## monoclinic CeHfO4 in C2/c
HSE06 hybrid DFT results
calculated band gap: 3.53 eV

## cubic Nb2C in Fd-3m, (100)-oriented surface
r2SCAN meta-GGA results
work function: 3.92 eV

## monoclinic InRuO4 in P21/c
r2SCAN meta-GGA results
bulk modulus: 200 GPa

## trigonal BaAlIO6 in P312
HSE06 hybrid DFT results
net magnetic moment: 0.00 μB per atom

## monoclinic BiCdS2Br in C2/m
r²SCAN+rVV10 results
calculated band gap: 2.16 eV

## hexagonal LaPd2Al3 in P6/mmm, (10-10)-oriented surface
r2SCAN meta-GGA results
surface energy: 1.31 J/m²

## wurtzite-stannite Cu2CdGeS4 in Pmn21, neutral S vacancy (V_{S})
r²SCAN+rVV10 results
change of the net moment by a vacancy: 0.00 μB

## Tb(SO3)Cl in Pnma
r²SCAN+rVV10 results
bulk modulus: 48 GPa

## NiGeO2 in P1
r²SCAN+U (on a learned potential's structures, which DFT didn't relax again where its forces were small, with any size correction from that potential's own relaxations) results
remark: here with no correction for the supercell's size
migration barrier for O by vacancies along the easiest path: 1.70 eV

## tetragonal KSrTa2O6 in P4/mmm
DFT (PBEsol) results
energy above competing phases: -3 meV/atom
states at Fermi level: 0.18 per eV per atom

## trigonal Ba9Ca17SnO27 in P3m1
r²SCAN0 results
volume: 16.0 Å³ per atom

## Y3ScO6 in Ia-3, (111) surface
band alignment in G0W0 (on r²SCAN's bands) results
ionisation energy by G0W0 at the most stable face: 7.48 eV
electron affinity by G0W0 at the most stable face: 1.53 eV